DFT results

r2SCAN run on Mg14MnZn in P-6m2 finished: avg. Bader charge (Mg) = 0.60 e, avg. Bader charge (Mn) = -4.14 e, avg. Bader charge (Zn) = -2.49 e
r2SCAN run on Ti3MnFe4 in P4/mmm finished: zz component of the Mn electric-field-gradient tensor in its principal axis system = 3.87 ×10²¹ V/m², Mn-site field-gradient asymmetry parameter = 0.00, absolute value of eQV_zz/h at the manganese nucleus = 30.8 MHz, highest Mn NQR frequency = 9.25 MHz
r2SCAN run on Zr2FeNi3 in R-3m finished: slope of ln(magnetic moment) vs. ln(volume) = 2.01, bulk modulus (K) = 158 GPa
r2SCAN run on Ag3WO3F3 in R3 finished: density of states effective mass for electrons = 0.69 m₀, effective conduction band density of states (300 K) = 1.4e+19 cm^-3, energy of the next conduction band above the lowest one = 1.50 eV, effective mass of holes = 3.5 m₀, density-of-states mass md* for holes = 12 m₀, valence band effective density of states Nv at 300 K = 1e+21 cm^-3